Nb4AlC2As(11-20) surface (P-6m2), 8.0 Å film / HSE06 (remark: doubtful: it includes the strain energy of another functional's geometry) / surface energy 2.60 J/m²
Mg8ScPt6 (R-3), (10-11) surface, 12.3 Å film / optB88-vdW (remark: doubtful: it includes the strain energy of another functional's geometry) / surface energy 1.29 J/m²
Ba2MgBi2(100) surface (Cmc21), 9.9 Å film / PBEsol / surface energy 0.66 J/m²
ZnGaBi (F-43m), (110) surface, 18.6 Å film / PBEsol / surface energy 0.52 J/m²
ZnTa2O6(001) surface (P42/mnm), 4.6 Å film / PBEsol / surface energy 2.79 J/m²
ZrNiGe(001) surface (Pnma), 3.6 Å film / r2SCAN+rVV10 / surface energy 2.36 J/m²
Sc5GaTe4(100) surface (I4/m), 9.1 Å film / r2SCAN+SOC (remark: doubtful: it includes the strain energy of another functional's geometry) / surface energy 0.87 J/m²
Pd4As(001) surface (P-421c), 8.5 Å film / PET-OMat-S (machine-learned potential) / surface energy 1.30 J/m²
Sc2GaAlN4 (C2/m), (010) surface, 7.7 Å film / r2SCAN+SOC (remark: doubtful: it includes the strain energy of another functional's geometry) / surface energy 2.67 J/m²
IrCo5Ni(100) surface (I4mm), 3.8 Å film / r2SCAN / surface energy 2.54 J/m²
CaRhP(001) surface (P213), 9.2 Å film / SevenNet-0 (machine-learned potential) / surface energy 1.00 J/m²
Mg3N2(10-10) surface (P63/mmc), 9.0 Å film / HSE12 (remark: doubtful: it includes the strain energy of another functional's geometry) / surface energy 1.40 J/m²